With r2SCAN+rVV10, we obtain for Ba6RhSb2 in P-62m a magnetization M of 0.00 μB per atom.

With r²SCAN, we obtain for tetragonal MoMnGe in I4/mmm a magnetization M of 0.00 μB per atom.

With r2SCAN+U, we obtain for orthorhombic Ba2CoO4 in Pnma a magnetization M of 0.00 μB per atom.

Calculations on SrMgNi(PO4)2 in P-1 with r2SCAN+U yield a magnetization M of 0.00 μB per atom.